Computed values

Mg₂Ga₂Al₃ (space group C2/m) / vdW-DF3-opt1 / calculated band gap: 0.00 eV
MgZr₅In₆ (space group P1̄), hafnium on the zirconium site (next to 8 In, 1 Mg and 3 Zr), site fraction 1/10 / hybrid DFT (HSE06) / ΔE_sub: 0.39 eV
TiPtAuCu (space group I4̄m2), neutral gold vacancy, 32-atom supercell, referenced to the pure elements / r2SCAN+SOC (remark: doubtful: it includes the strain energy of another functional's geometry) / E_f: 1.57 eV
Y2RuCo (space group Fm-3m), (110) surface, 14.1 Å film / DFT-PBEsol / electronic DOS in a window of about ±0.2 eV centered on the Fermi energy: 0.949 states/eV per atom
ordered Ba₀.₅Ca₀.₅As₀.₅P₀.₅ (space group P3m1) / HSE12 / BaCaAs₂–BaCaP₂ mixing energy (P6̄m2 endmembers as reference): 9.245 meV/atom
Hf₂Zr₂C₃ (space group P1̄), nitrogen on the carbon site (next to 3 Hf and 3 Zr), site fraction 1/12 / DFT (r2SCAN) / lattice constant a: 3.307 Å / b: 5.696 Å / c lattice constant: 5.718 Å / avg. dopant–NN distance (6 neighbors): 2.304 Å / volumetric strain based on volume per atom: -0.611 %
ErRu2Si2 (space group I4/mmm) / DFT-PBEsol / total magnetic moment per atom: 0.54 μB/atom
2H-tantalum(IV) selenide (space group P6₃/mmc), iron on the tantalum site, site fraction 1/8 / r2SCAN+rVV10 / ΔE_sub: 2.06 eV